DFT results

formula	symmetry	case	theory	remark	result
MgHgZn3S5	Imm2	on the lattice of MgHgZn3Se5	WC	-	CBM effective mass 0.13 m0
W2CoAl3	No. 166	-	r2SCAN meta-GGA	-	theoretical density 10.38 g/cm³; average nearest-neighbor distance 2.483 Å; unit cell dimension a 4.981 Å; cell parameter along the c axis 11.34 Å; mean W-site bond distance (CN = 16) 2.885 Å
HfMnAg	No. 107	-	MACE-MPA-0 (machine-learned potential)	doubtful: it relaxed to a cell whose proportions differ from the given one's by over 8%	heat of formation 0.07 eV per atom
Rb2SrSn2Se4	C2/m	-	DFT (PBEsol)	doubtful	direction-averaged hole mass m_h (harmonic mean) 0.573 m0
Ga2B2N3P	No. 160	constrained to the In2B2N3P lattice	r2SCAN+rVV10	-	density of states within about 0.2 eV of the Fermi energy 0.115 states/eV per atom
Bi2WO6	Aea2	-3% biaxial strain in the (001) plane	HSE06 hybrid DFT	-	calculated smallest valence-to-conduction band gap at the same k-point 3.329 eV; ΔE vs. the undeformed cell 15.36 meV atom⁻¹; average of the two in-plane principal stresses (tension taken as positive) -6.066 GPa
chalcopyrite zinc tin diphosphide	-	under biaxial strain of +2% in the (001) plane, other dimensions fixed	PBEsol+D3(BJ)	-	ΔE vs. the undeformed cell 8.919 meV atom⁻¹; average of the two in-plane principal stresses (tension taken as positive) 3.203 GPa
ReNiSn	No. 215	pressure: 5 GPa	MS0	-	density of states within about 0.4 eV of the Fermi energy 0.867 states/eV per atom; spin polarisation of the electronic states near the Fermi level 4.77 %; maximum spin magnetic moment on a single atom 0.369 μ_B
caesium hexafluorouranate(V) (CsUF6)	No. 148	-	r2SCAN meta-GGA	doubtful	C44 2.83 GPa; Poisson's ratio (Hill) 0.293; longitudinal acoustic velocity (polycrystalline average) 2.104 km s⁻¹; speed of sound (shear waves, polycrystal) 1.139 km s⁻¹; Debye temperature from elastic constants 141.1 K
Cs2La2TeSe3	No. 156	+3% isotropic strain within the (11-20) plane	DFT (PBEsol)	-	volume 37.8 A^3/atom
HfTiMoPd	No. 99	-	DFT (PBEsol)	-	calculated band gap 0.00 eV
OsCl2F6	No. 148	-	DFT-LDA	doubtful: it includes the strain energy of another functional's geometry	heat of formation -1.54 eV per atom